[DFT (r2SCAN)] NaSr3TaO6 (space group R-3c), (01-12) surface, ending in half a plane of NaSr over O, from the bulk band edges: valence band maximum below the vacuum level = 3.22 eV
[hybrid DFT (HSE06)] monoclinic BiRuO4 (space group C2/c, No. 15), (110) surface, O-terminated, with Ru beneath, from the bulk band edges: valence band maximum below the vacuum level = 6.83 eV
[r²SCAN+rVV10] trigonal BaCa2Te3 (space group P-3m1, No. 164), (10-11) surface, terminated by a half layer of Ba, with Te beneath, from the bulk band edges: valence band maximum below the vacuum level = 4.16 eV
[hybrid DFT (HSE06)] tetragonal MgBeSn2As4 (space group I-4, No. 82), (001) surface, terminated by a half layer of As, with BeSn beneath, from the bulk band edges: valence band maximum below the vacuum level = 5.51 eV
[hybrid DFT (HSE06)] Ruddlesden-Popper Sr2TiO4 (space group I4/mmm), (101) surface, ending in half a plane of O over Sr, from the bulk band edges: valence band maximum below the vacuum level = 5.23 eV
[r²SCAN+U] rhodonite (CaMn4Si5O15), (01-1) surface, terminated by a half layer of O, with Mn (out of MnO), O (out of MnO), a half layer of O and Si beneath, from the bulk band edges: valence band maximum below the vacuum level = 5.92 eV
[DFT (r2SCAN)] tetragonal Rb3MnH5 (space group I4/mcm, No. 140), (100) surface, Rb-terminated, with 2 H beneath, from the bulk band edges: valence band maximum below the vacuum level = 2.27 eV
[hybrid DFT (HSE06)] monoclinic Ca5Al2Si3O14 (space group C2/c, No. 15), (010) surface, terminated by 2 O (out of 8 O), with 6 O (out of 8 O) and Ca beneath, from the bulk band edges: valence band maximum below the vacuum level = 6.81 eV
[DFT (r2SCAN)] chalcopyrite copper gallium sulfide, (102) surface, CuGaS2-terminated, with CuGaS2 beneath, from the bulk band edges: valence band maximum below the vacuum level = 5.31 eV
[hybrid DFT (HSE06)] AgCuHgSiS4 (space group I-4), (001) surface, ending in Cu (out of AgCu) over 2 S, from the bulk band edges: valence band maximum below the vacuum level = 5.76 eV
[DFT (r2SCAN)] trigonal BaAg2MgV2O8 (space group P-3, No. 147), (10-10) surface, terminated by AgO (out of AgVO2), with VO (out of AgVO2) and O beneath, from the bulk band edges: valence band maximum below the vacuum level = 6.50 eV
[hybrid DFT (HSE06)] triclinic C2H10Ga2Ge4N2O12 (space group P-1, No. 2), (-111) surface, Ga-terminated, with O beneath, from the bulk band edges: valence band maximum below the vacuum level = 8.83 eV
[hybrid DFT (HSE06)] monoclinic Mg3Ta2O8 (space group C2/c, No. 15), (001) surface, terminated by a half layer of Mg, with 2 O beneath, from the bulk band edges: valence band maximum below the vacuum level = 8.39 eV
[r²SCAN+U] monoclinic Sr2CrMoO6 (space group C2/m, No. 12), (20-1) surface, terminated by a half layer of Cr, with 2 O beneath, from the bulk band edges: valence band maximum below the vacuum level = 3.15 eV
[hybrid DFT (HSE06)] tetragonal Zn2VO(PO4)2 (space group I4cm, No. 108), (310) surface, O-terminated, with O, O and ZnOP beneath, from the bulk band edges: valence band maximum below the vacuum level = 8.62 eV
[hybrid DFT (HSE06)] triclinic calcium magnesium pyrophosphate (CaMgP2O7) (space group P-1, No. 2), (001) surface, terminated by 2 O, with O beneath, from the bulk band edges: valence band maximum below the vacuum level = 8.64 eV
[hybrid DFT (HSE06)] Cs3B6H12Se4Br (space group P63mc), (11-20) surface, ending in Cs over 2 H and B2H2Se, from the bulk band edges: valence band maximum below the vacuum level = 5.44 eV
[DFT (r2SCAN)] tetragonal zirconium monosulfide (ZrS) (space group I4_1md, No. 109), (101) surface, terminated by a half layer of S, with S and Zr beneath, from the bulk band edges: valence band maximum below the vacuum level = 4.72 eV
[hybrid DFT (HSE06)] rhombohedral MgCdO2 (space group R-3m, No. 166), (10-17) surface, terminated by a half layer of Cd, with O beneath, from the bulk band edges: valence band maximum below the vacuum level = 5.39 eV
[DFT (r2SCAN)] ZnPdPt2O6 (space group Cmmm), (110) surface, ending in half a plane of ZnPt over 2 O, from the bulk band edges: valence band maximum below the vacuum level = 5.20 eV
[r²SCAN+rVV10] β′-As2Te3 (space group P21/m), (001) surface, ending in 8 Te over As, from the bulk band edges: valence band maximum below the vacuum level = 4.79 eV
[DFT (r2SCAN)] Rb4Mg3H10 (space group Cmce), (110) surface, ending in Rb over MgH2, from the bulk band edges: valence band maximum below the vacuum level = 4.58 eV
[hybrid DFT (HSE06)] monoclinic IrSb2 (space group P2_1/c, No. 14), (100) surface, Sb-terminated, with Ir beneath, from the bulk band edges: valence band maximum below the vacuum level = 4.78 eV
[hybrid DFT (HSE06)] monoclinic potassium hexachlorostannate, (10-2) surface, Cl-terminated, with KCl beneath, from the bulk band edges: valence band maximum below the vacuum level = 8.04 eV